DFT results

Task: estimate the r2SCAN result for Mn2B3 (space group Cmcm) (remark: metallic, and in good metals electrons carry most of the heat).
Answer: bulk over shear modulus 1.06, longitudinal sound speed 8.16 km/s, transverse sound speed 5.27 km/s, mean sound speed 5.79 km/s, Debye temperature 855 K and minimum lattice thermal conductivity 2.6 W/(m K)

Q: What does r2SCAN give for BiCu2VO6 (space group P-1)?
A: The bulk over shear modulus is 2.61, the longitudinal sound speed is 4.76 km/s, the transverse sound speed is 2.40 km/s, the mean sound speed is 2.69 km/s, the Debye temperature is 343 K and the minimum lattice thermal conductivity is 0.97 W/(m K).

Task: estimate the r2SCAN result for ScNiCuIn (space group F-43m) (remark: metallic, and in good metals electrons carry most of the heat).
Answer: bulk over shear modulus 2.26, longitudinal sound speed 5.04 km/s, transverse sound speed 2.66 km/s, mean sound speed 2.97 km/s, Debye temperature 354 K and minimum lattice thermal conductivity 0.92 W/(m K)

Task: estimate the r2SCAN+rVV10 result for Cs2Mn3Te4 (space group Ibam).
Answer: bulk over shear modulus 1.67, longitudinal sound speed 2.82 km/s, transverse sound speed 1.62 km/s, mean sound speed 1.80 km/s, Debye temperature 165 K and minimum lattice thermal conductivity 0.32 W/(m K)